DFT results

Al3Ge (space group Pmma)
functional: r2SCAN meta-GGA
volumetric mass density: 3.55 g/cc
E_hull (compound itself excluded from the hull): 84 meV per atom
cohesive energy of the solid: 3.58 eV/atom
N(E_F): 0.34 per eV per atom